- tetragonal Ta3W2V (P4/mmm): HSE03 D(E) averaged from about 0.2 eV below to about 0.2 eV above E_F 0.936 states/eV per atom